First-principles data

| crystal | symmetry | system | functional | result |
|---|---|---|---|---|
| trigonal SnGe8C7 | P3m1, No. 156 | - | MS1 | near-Fermi-level density of states (DOS, window half-width ≈ 0.4 eV) 0.198 states/eV per atom |
| tetragonal Cu9Ni2Au | P4/mmm, No. 123 | with the lattice vectors of Pd9Ni2Au | PBEsol | near-Fermi-level density of states (DOS, window half-width ≈ 0.4 eV) 0.723 states/eV per atom |
| tetragonal HfFe4Al8 | I4/mmm, No. 139 | at a pressure of 10 GPa | r2SCAN | near-Fermi-level density of states (DOS, window half-width ≈ 0.4 eV) 0.402 states/eV per atom; near-EF spin polarization -24.33 %; highest spin magnetic moment among all atomic sites 1.670 μB |
| tetragonal Fe6Cu3PdNi2 | P4/mmm, No. 123 | under biaxial strain of -0.75% in the (001) plane | HISS | near-Fermi-level density of states (DOS, window half-width ≈ 0.4 eV) 0.355 states/eV per atom; near-EF spin polarization -43.14 %; highest spin magnetic moment among all atomic sites 3.283 μB |
| rhombohedral Pt6In8Si | R-3, No. 148 | - | PBEsol+SOC | near-Fermi-level density of states (DOS, window half-width ≈ 0.4 eV) 0.260 states/eV per atom |
| monoclinic ZrNbCu2Sn4 | Cm, No. 8 | - | HSE06 | near-Fermi-level density of states (DOS, window half-width ≈ 0.4 eV) 0.250 states/eV per atom |
| Mg2FeO4 | Cmmm | spins 120° spiral | PBEsol | near-Fermi-level density of states (DOS, window half-width ≈ 0.4 eV) 0.469 states/eV per atom; highest spin magnetic moment among all atomic sites 1.749 μB |
| MoTa2SnSe8 | P2/m | - | r2SCAN | near-Fermi-level density of states (DOS, window half-width ≈ 0.4 eV) 0.258 states/eV per atom |